crystal & space group & case & functional & remark & result \\
\hline
tetragonal perovskite PbTiO$_3$ & - & cerium atom occupying a lead lattice site, chemical potentials referenced to the elemental phases & rev-vdW-DF2 with HSE06 band edges & not checked against measurements & formation energy with the Fermi level at midgap -5.29 eV; preferred defect charge q with the electron chemical potential at mid-gap 1 e \\
CdTe (F-43m) with Br on 3.12% of the Te sites (4.5×10²⁰ cm⁻³) & - & periodic array of neutral dopants, at the undoped r2SCAN+rVV10 lattice, site symmetry -43m & DFT (r2SCAN) & not checked against measurements & mean Br nearest-neighbour bond length 2.909 angstrom; off-site displacement of the bromine atom 0.00 angstrom; mean bond distance between the atom to be replaced and its first neighbours in the perfect host crystal 2.822 angstrom \\
ferroelectric orthorhombic HfO$_2$ & - & fluorine atom occupying an oxygen lattice site next to a scandium atom occupying a hafnium lattice site, q = +1, S = 1/2, 3-fold coordinated O site with a mean Hf–O distance of 2.10 Å, approximate C1 symmetry & hybrid DFT (HSE06) & a lower, rearranged state exists; the electron may be partly the host's own & total fluorine spin population 0.00 electrons; total hafnium spin population -0.03 electrons; total oxygen spin population 1.04 electrons; total scandium spin population -0.01 electrons \\
diamond cubic Si & - & platinum on a lattice site next to selenium on a lattice site, charge 0, spin 1, about C3v symmetry, nucleus: Si with 4 Si at 2.35 to 2.36 Å, 6.0 Å from the atom with the most spin, mean of 3 alike & hybrid DFT (HSE06) & the ground state is unsure; sensitive to the k-mesh; the isotropic part lacks core polarization & isotropic part of the ²⁹Si hyperfine tensor -5.28 MHz; anisotropic ²⁹Si hyperfine constant b (A∥ = a + 2b) -0.88 MHz \\
amorphous Si2N2O & - & reaction Si-N + H2S → Si-SH + H-N of one molecule with one Si-N bond, at one 1.72 Å bond picked for a low transition state, with the attacked Si bonded to 1 O and 3 N, and the leaving N to 3 Si at angles of 87° and 122° to the bond & r2SCAN+rVV10 & a learned potential made the glass; rough, as the saddle's unstable mode wasn't resolved; the attacked bond doesn't fully break & zero-point correction to E$_{TS}$, with the free gas and the empty glass as reference 0.11 eV \\
reaction Ir(hfac)(CO)2* → Ir(hfac)(CO)* + CO* on Ir(111) precovered with 4.3 C2H5 per nm² & - & 1.61 nm² cell, hfac: hexafluoroacetylacetonate & RPBE//rev-vdW-DF2 & the reactant is unbound in this method, so this means little & barrier height from the adsorbed reactant to the transition state 0.29 eV \\
C vacancy with added 3 H near the interface of SiO2 on the polar faces of 4H-SiC & - & depth 3.8 Å in the 4H-SiC, SiO$_2$ on Si-face (0001), interface 1 & hybrid DFT (HSE06) & one site in one model; this method missed its lab check & defect level (+1/0) above E$_V$ of 4H-SiC 1.99 eV; defect level (0/-1) above E$_V$ of 4H-SiC 2.51 eV \\
surface reaction CH$_3$CH$_2$OH* → CH$_3$CH$_2$O* + H* over Rh(111) in the presence of 1.9 adsorbed acac groups per nm² & - & 1.57 nm² cell, acac: acetylacetonate & RPBE//rev-vdW-DF2 & the barrier may be too high, as the path starts above the reactants' lowest state & activation energy of the reverse reaction from the separately adsorbed products 0.81 eV \\
aluminum fluoride (AlF$_3$) & - & struck F lattice atom, α-AlF$_3$, 2 Al neighbours, 176-atom supercell at 0 K, PKA direction ≈3° from [11-20], 39° from the closest bond direction, impact parameter 0.2 Å with the F atom 4.8 Å ahead, single trajectory at E$_{PKA}$ = 22.6 eV & HSE06 on r2SCAN geometries & not checked against measurements & stored defect energy after relaxation 5.58 eV \\
Ge(001)-(2×1):H surface, apart from the reacting sites & - & reaction SiH3CH3(g) → SiH3* + CH3* (dissociative adsorption; SiH3 goes to the Sn atom and CH3 to the Ge atom) at neighbouring atoms of two dimers in one row (bare Ge and bare Sn), 2.56 nm² surface cell & RPBE//r2SCAN+rVV10 & not checked against measurements & ΔE$_{ads}$ before reaction (negative if bound) 0.17 eV; reaction energy with the separated reactants as the zero of energy, to the product -0.68 eV \\
galena (PbS) & Fm-3m & interstitial As & r2SCAN+rVV10 with HSE06 band edges & a lower state may be missing; the guest may have taken a host atom's site; a charge may not be stable; a further charge may be stable; this method missed its lab check & highest thermodynamically stable charge state 3 e \\
Ru(acac)2(CO)$_2$* → Ru(acac)(CO)$_2$* + acac* step on Ru(10-15) with 5.9 NH per 100 Å² preadsorbed & - & 1.69 nm² cell, acac: acetylacetonate & harmonic transition-state theory on optB88-vdW//rev-vdW-DF2 & the same calculation in rev-vdW-DF2 missed its lab check on clean surfaces' barriers; the layer rearranges into a higher form than its reference, and a lower one may exist; the search may have missed a lower arrangement of the layer; DFT didn't follow the whole path; may be too fast, as any rise to the separated fragments isn't counted & log10(k$_1$/s⁻¹), forward step, T = 200 °C -1.1; log10(k$_1$/s⁻¹), forward step, T = 300 °C 1.8; log10(k$_1$/s⁻¹), forward step, T = 400 °C 3.8; common logarithm of the reaction probability per surface collision from the gas phase at 300 °C, layer blocking not included 0.0 \\
ALD surface step HCOOH* + I* → HCOO* + HI* on Mo(321) with 5.4 nm⁻² of preadsorbed I & - & surface cell area 1.11 nm² & rev-vdW-DF2 & this method missed its lab check on clean surfaces' barriers; the layer rearranges into a higher form than its reference, and a lower one may exist; the path's real top is probably higher; only an estimate, as no saddle converged; it binds differently on the clean surface & TS energy shift, covered minus clean surface, gas-referenced 2.01 eV \\
zinc-blende GaP & F-43m & Pd on Ga's site, with the pure elements as reservoirs & rev-vdW-DF2 with HSE06 band edges & not checked against measurements & formation energy with the Fermi level at midgap 1.67 eV; preferred defect charge q with the electron chemical potential at mid-gap -1 e \\
m-ZrO$_2$ & - & molybdenum atom occupying a zirconium lattice site, charge +1, spin 1/2, about C1 symmetry, nucleus: Mo with 7 O at 1.88 to 2.31 Å, part of the defect and with the most spin & DD-PBE0 on HSE06 geometries & not checked against measurements & C$_Q$(⁹⁵Mo) 10.4 MHz \\
a single Pt adatom on monolayer 1T-SnS2 & - & - & DFT-PBEsol & the same calculation in r2SCAN+rVV10 missed its lab check on metal adatoms & adatom binding energy relative to the free atom (negative = bound) -5.592 eV \\